[HSE06] GdOF in Pnma, #62: V/N = 13 Å³ per atom
[HSE06] ordered Na₀.₅Li₀.₅BeN in I4/mcm, #140: computed smallest direct band-gap energy Eg,dir = 3.56 eV, D_calc = 2.18 g/cm3
[HSE06] CsSnAs in P63mc: computed Eg = 0.6 eV
[r²SCAN] Co₂Rh₄GaGe (cobalt rhodium gallium germanide) in R3̄m, #166: computed Eg = 0.0 eV